Computed values

SnZrSe$_4$ [P2/c, #13], sheet, 2 layers by HSE06+D3 => avg. NN distance r$_{NN}$ 2.647 Å, out-of-plane distance between the outermost atoms 9.594 Å, average interlayer spacing 6.419 Å
ordered Ta$_{2.5}$Nb$_{1.5}$CN [P3m1, #156], vanadium incorporated on the niobium sublattice (site 1 of 3), 1 in 12 by HISS => electronic density of states near the Fermi level (within about 0.4 eV) 0.324 states/eV per atom
BiMnS$_2$ [C2/m, #12] by HISS => magnetization M 1.0 Bohr magnetons per atom
Ga5AlPAs5 [Cm], neutral As vacancy (site 3 of 5), 36-atom cell by DFT (r2SCAN) => average outward relaxation of the first-neighbor shell around the defect -0.229 Å, maximum host-atom displacement 0.749 Å